Computed values

compound  system  method  remark  r_min at 1 eV [Å]  r_min at 3 eV [Å]  r_min at 10 eV [Å]  r_min at 30 eV [Å]  r_min at 100 eV [Å]  r_min at 300 eV [Å]
an isolated pair of neutral Si and Ar atoms  lowest electronic state found, head-on collision, by centre-of-mass energy  scalar-relativistic CCSD(T)  not checked against measurements  2.129  1.825  1.509  1.240  0.942  0.651